When GaSc2YN4 (P1) (ordering with P1 symmetry, 54% of pairs unlike) is calculated with HSE06, the heat of formation is -1.47 eV atom⁻¹.